First-principles data

Crystal  Space group  Case  Method  Remark  Result
TiV3O8  P1  Fe substituting for V (site 1 of 3), 1 in 9  r2SCAN  -  lattice constant a 3.665 Å; lattice constant b 6.332 Å; lattice constant c 6.491 Å; mean distance from the doped site to its 6 nearest neighbours 2.004 Å; change in volume per atom 0.651 %
Mn2Co21B6  Fm-3m  Ga substituting for B, 1 in 6  PET-OMat-S (machine-learned potential)  -  substitution energy 2.6 eV
A15 Mo3Sn  -  Lu substitutional on Sn (LuSn), 1 in 8  r2SCAN  -  density of states within about 0.4 eV of the Fermi level 0.555 states/eV per atom
tetragonal Hf3TaMn4  P4/mmm  Bi substitutional on Ta (BiTa), 1 in 4  PBEsol  -  spin polarisation near the Fermi level -44.83 %; largest spin moment on one atom 0.773 μB
monoclinic Co5Ni2Al7  C2/m  neutral Ni antisite on the Al site (NiAl) (next to 6 Al, 6 Co and 2 Ni), 28-atom cell, from the pure elements  HSE06  doubtful: it includes the strain energy of another functional's geometry  formation energy 1.2 eV
Bi2Si3O9  P63/m  Se substituting for Bi, 1 in 4  HSE06  doubtful: it includes the strain energy of another functional's geometry  substitution energy 5.2 eV
tetragonal TiMnPd14  P4/mmm  -  r2SCAN  -  lattice constant a 5.523 Å; lattice constant c 7.801 Å
orthorhombic ordered BaSe0.25S0.25Te0.5  Pmm2  -  PBEsol+D3(BJ)  -  hole mass (harmonic mean over directions) 0.424 m_e
tetragonal SrAuZn2Sn  I4mm  (100) surface, 6.7 Å film  r2SCAN+SOC  -  calculated band gap 0.0 eV
orthorhombic Ta5Al3  Cmmm  -  r2SCAN  -  lattice constant a 8.548 Å; lattice constant b 8.700 Å; lattice constant c 3.660 Å
orthorhombic ordered MgS0.25Se0.75  Pmn2_1  P substitutional on S (PS), 1 in 4  PBEsol+SOC  -  net spin moment of the cell 0.995 μB; largest spin moment on one atom 0.277 μB; largest orbital moment on one atom, in size 0.009 μB
trigonal BaPdSbO6  P312  (11-20) surface, 7.9 Å film  mBEEF  -  density of states within about 0.2 eV of the Fermi level 0.834 states/eV per atom
orthorhombic MoNiSi  Pnma  (010) surface, 9.0 Å film  r2SCAN  -  work function 4.7 eV
trigonal Sc2Pd3Al  P-3m1  Cd substitutional on Al (CdAl), 1 in 8  r2SCAN+SOC  -  density of states within about 0.4 eV of the Fermi level 0.530 states/eV per atom
CaAg4Al6  P-6m2  Cd substituting for Ag (9-fold site), 1 in 12  r2SCAN  -  substitution energy 1.0 eV
HfTa2AlC4  P1  -  PBEsol  -  volume 11 Å³/atom
Ta3WS7Se  Cm  neutral Ta vacancy (site 3 of 3), 36-atom cell, from the pure elements  HSE06  doubtful: it includes the strain energy of another functional's geometry  formation energy 6.6 eV
cubic HfIrCoIn  F-43m  -  HSEsol  -  density of states within about 0.2 eV of the Fermi level 0.260 states/eV per atom; spin polarisation near the Fermi level 80.43 %; largest spin moment on one atom 1.596 μB
monoclinic MnRuP4  P2/m  -  r2SCAN  -  magnetic moment 0.2 μB/atom
monoclinic Nb3B4  C2/m  Se substitutional on B (SeB) (9-fold site), 1 in 20  r2SCAN+rVV10  -  density of states within about 0.4 eV of the Fermi level 0.324 states/eV per atom
trigonal ScAuGa  P31m  Ni substitutional on Au (NiAu) (next to 6 Ga and 3 Sc), 1 in 9  LDA  doubtful: it includes the strain energy of another functional's geometry  substitution energy -0.1 eV
tetragonal Co2Cu2Al  I4/mmm  (001) surface, 7.1 Å film  PBEsol  -  density of states within about 0.2 eV of the Fermi level 1.231 states/eV per atom; spin polarisation near the Fermi level -72.57 %; largest spin moment on one atom 0.756 μB; magnetocrystalline anisotropy (positive for an easy axis) -0.156 meV/atom; magnetocrystalline anisotropy per area of the film (positive for an easy axis) -1.592 mJ/m²; orbital moment of the most magnetic element 0.033 μB
orthorhombic AuTlSb  Pna2_1  neutral Tl vacancy defect (VTl) (site 2 of 2), 24-atom cell, from the pure elements  rev-vdW-DF2  doubtful: it includes the strain energy of another functional's geometry  formation energy 0.8 eV
Ba3YHf2O9  P-3m1  -  AM05  doubtful: it includes the strain energy of another functional's geometry  formation energy -3.1 eV/atom
cubic Ag3VTe4  P-43m  Bi substitutional on Te (Bi_Te), 1 in 16  r2SCAN  doubtful  substitution energy 1.5 eV
tetragonal UNI  P4/nmm  -  LDA+U  -  largest spin moment on one atom 1.776 μB
Ba2SrWO6  C2/m  (010) surface, 12.0 Å film  PBEsol  -  calculated smallest direct gap 2.909 eV
triclinic CrV2S4  P-1  P substitutional on S (P_S) (5-fold site), 1 in 16  r2SCAN  doubtful: the cells may be in different spin or electronic states, so their differences needn't come from the stated change  density of states within about 0.4 eV of the Fermi level 0.322 states/eV per atom; net spin moment of the cell 0.698 μB
orthorhombic La2Cu3Pd3Ni4  Cmmm  -  PBEsol  -  formation energy -0.4 eV/atom
monoclinic ordered Zr0.5Ti0.5MoC2  C2/m  (010) surface, 7.7 Å film  PBEsol  -  density of states within about 0.2 eV of the Fermi level 0.551 states/eV per atom
rhombohedral Cu2Ni3Ge2  R-3m  neutral Cu vacancy defect (VCu), 28-atom cell, from the pure elements  LDA  doubtful: it includes the strain energy of another functional's geometry  formation energy 1.0 eV
trigonal Fe7Co2  P-3m1  -  r2SCAN  -  formation energy -0.1 eV/atom